Calculated properties

SevenNet-0 (machine-learned potential) run on Ti4CO2N (P4/mmm), 1 + 1 superlattice finished: mean atomic volume = 10 Å^3/atom
SevenNet-0 (machine-learned potential) run on TiNbCo4 (Pmma), m/n superlattice, m = 2, n = 2 finished: mean atomic volume = 13 Å^3/atom
r2SCAN run on ZrGe (Pnma) finished: mean atomic volume = 19 Å^3/atom
r2SCAN run on Hg2Cd2S2TeSe (R3m), m/n superlattice, m = 2, n = 2 finished: mean atomic volume = 29 Å^3/atom
r2SCAN run on Ca2LuGeN (P4/mmm) finished: mean atomic volume = 21 Å^3/atom
PET-OMat-S (machine-learned potential) run on MoCo3Pt4 (I4/mmm) finished: mean atomic volume = 14 Å^3/atom
PBEsol run on LaCd3 (Fm-3m) finished: mean atomic volume = 24 Å^3/atom
HSE06 run on Li2GeTe3 (Imm2) finished: mean atomic volume = 30 Å^3/atom
PET-OMat-S (machine-learned potential) run on Mo3Cd (Pm-3n) finished: mean atomic volume = 17 Å^3/atom
SevenNet-l3i5 (machine-learned potential) run on TiCo2AsP (P3m1), m/n superlattice, m = 1, n = 1 finished: mean atomic volume = 14 Å^3/atom
r2SCAN run on Pb4Cd2Se3S3 (Pmmn), m/n superlattice, m = 2, n = 2 finished: mean atomic volume = 26 Å^3/atom
PBEsol run on Mo2CoNi (Pmm2) finished: mean atomic volume = 13 Å^3/atom
r2SCAN run on SrMg2As2 (I4/mmm) finished: mean atomic volume = 24 Å^3/atom
r²SCAN+rVV10 run on Ta2Mo2CoIrRh2 (Pmmm), m/n superlattice, m = 1, n = 1 finished: mean atomic volume = 15 Å^3/atom
PBEsol run on FePdNi2 (P4/mmm) finished: mean atomic volume = 12 Å^3/atom
PBEsol run on L12 TiAl3 finished: mean atomic volume = 15 Å^3/atom